Simulation summary

CaScP (P4/nmm)
functional: r2SCAN
E_f: -1.1 eV atom⁻¹

CsGaAsH (P3m1)
functional: AFQMC
atomisation energy per atom: 2.732 eV atom⁻¹

MgVGe (P4/nmm), at 4 GPa
functional: HSE12s+SOC
volume: 16 Å^3/atom

TaPt (Pmma), +2% uniaxial strain along [001]
functional: EAM (force field)
remark: doubtful: it relaxed to a cell whose proportions differ from the given one's by over 8%
min. optical phonon freq. at Γ (imag. as negative): -66.27 cm⁻¹